rev-vdW-DF2 run on bare α-Al2O3(0001), ordered monolayer of the sulfonic acid C4H10O3S (R-SO3H → RSO3* + H*, R = butyl, H* on a surface anion), 3.41 molecules per nm², 2 per cell (remark: this kind of calculation missed its lab check; such tilts were far too large) finished: mean θ_tilt (tail axis to surface normal) = 47 deg
r2SCAN meta-GGA run on indium vacancy with incorporated hydrogen near the interface between amorphous HfO2 and the amorphous In2O3 beneath it, 3.0 Å into the amorphous In2O3 from interface 1 (remark: one site in one model; a metastable level in HSE06; the glass itself may hold the carrier; includes a wider rearrangement of the stack; a broken-symmetry spin state; its depth differs with its charge; the same calculation in HSE06 missed its lab check) finished: +4/+3 CTL referenced to the VBM of amorphous In2O3 = 0.12 eV, +3/+2 CTL referenced to the VBM of amorphous In2O3 = 0.29 eV
ωB97M-V/SMD//B3LYP-D4 run on third transition state in the aqueous cleavage of the Si-O bond of SiF3-OB(OH)3⁻ (a cluster model of borosilicate glass) by water (helped by H3PO4), 3 further explicit waters, etchant at 1 mol/L, associative path; at this point: H transfer finished: Wiberg bond order (WBO) of the silicon–oxygen bond to the leaving group = 0.48, IAO atomic charge at the Si centre = 2.00 e, IAO partial charge of the leaving oxygen atom = -0.81 e
ωB97M(2)//PBE0-D3(BJ) run on gas-phase reaction [Al(NHMe)3]2 → 2 Al(NHMe)3 (remark: not checked against measurements) finished: enthalpy of dissociation at 298 K = 219.6 kJ/mol